Simulation summary

Crystal, Space group, System, Functional, Remark, Result
NbIr3, Pm-3m, "(311) surface, 4.7 Å film", DFT (PBEsol), -, surface energy 3.4 J/m²
Ge4 Sc1 Ti1(010) surface, Amm2, 9.3 Å film, BEEF-vdW, -, density of states within about 0.2 eV of the Fermi level 0.659 states/eV per atom
I5 Na4 Tl1(001) surface, Immm, 11.5 Å film, DFT (PBEsol), -, electron affinity 2.1 eV
Al1 Au5(10-10) surface, P-62m, 8.6 Å film, DFT (PBEsol), "doubtful: the k-mesh, or the interpolation on it, may be too coarse", work function 5.1 eV
La2ScRh4Si3, C222, -, r2SCAN+SOC, -, density of states within about 0.4 eV of the Fermi level 0.558 states/eV per atom
Ca1 Cu8 Zn4, C2/m, "In substitutional on Zn (In_{Zn}), 1 in 8", r2SCAN meta-GGA, -, density of states within about 0.4 eV of the Fermi level 0.338 states/eV per atom
ordered Sn0.75Ge0.25Te0.375Se0.625, I4/mmm, -, PET-OMAD-S (machine-learned potential), -, bulk modulus 47 GPa
Cr1 Fe3 Ta2, R-3m, "neutral antisite Ta on the Cr sublattice (Ta_{Cr}), 24-atom cell", r2SCAN meta-GGA, -, density of states within about 0.4 eV of the Fermi level 0.873 states/eV per atom; spin polarisation near the Fermi level 28.78 %; net spin moment of the cell 26.54 μB; largest spin moment on one atom 2.300 μB